Computed values

ZrSSe [P3m1], atomically thin sheet, 1-layer slab | HSE06@PBE (remark: doubtful) | IP 6.20 eV
HfTa4NbC6 [P2/m], O_C center (site 1 of 4), sublattice concentration 1/12 | vdW-DF | density of states N(E) averaged over approximately E_F ± 0.4 eV 0.289 states/eV per atom
Al2NP(11-20) slab [P3m1], 3.5 Å thick | DFT-LDA | IP 5.88 eV
CrAl3O6 [R3] | r2SCAN meta-GGA | largest local magnetic moment (spin contribution) 2.866 μB
AgAsO2 [C2] | r2SCAN meta-GGA | calculated energy gap 2.56 eV
LiH [R-3m], Mg substituting for Li, under -2.4% of biaxial strain in the (111) plane, 1 in 27 | GGA-PBEsol (remark: doubtful) | lattice parameter c 7.005 Å
ZnSiP2 [R3m], (11-20) surface, 7.5 Å film | PET-OMat-S (machine-learned potential) | surface energy σ 0.57 J/m2
graphite (C) [P63/mmc], sheet, 2 layers | rev-vdW-DF2 | cleavage energy 0.39 J/m2
MoNiSi [F-43m] | r2SCAN meta-GGA | density of states N(E) averaged over approximately E_F ± 0.2 eV 0.414 states/eV per atom | mean Fermi velocity ⟨v_F⟩ 1.683 10⁵ m/s | spin polarization near the Fermi level 38.38 % | largest local magnetic moment (spin contribution) 1.139 μB
InCu3O2 [R-3m], (0001) surface, 9.8 Å film | GGA-PBEsol | surface energy σ 0.17 J/m2
Ru [Fm-3m], (001) surface, 3.7 Å film | GGA-PBE | surface energy σ 2.95 J/m2
rock-salt indium(III) phosphide [Fm-3m], Va_In⁰ center, calculated in a cell of 32 atoms | PBE+D2 | density of states N(E) averaged over approximately E_F ± 0.4 eV 0.540 states/eV per atom
rock-salt scandium mononitride | GGA-PBE | Poisson's ratio (Voigt–Reuss–Hill average) 0.192 | isotropic aggregate V_P 9.763 km s⁻¹ | speed of sound (shear waves, polycrystal) 6.031 km s⁻¹ | elastic Debye temperature θ_D 877.4 K [experiment: Debye temperature 721 K]
ordered Ga0.5Al0.5As(11-20) slab [P3m1], 10.1 Å thick | GGA-PBE | calculated energy gap 1.36 eV
trigonal Te [P3121], (0001) surface, 6.0 Å film | HSE03 | calculated energy gap 0.74 eV [experiment: bulk Te (P3121): band gap 0.33 eV (0 K)]
HfSSe [P3m1], sheet, 1 layer | HSE06@PBE | electron affinity χ 4.61 eV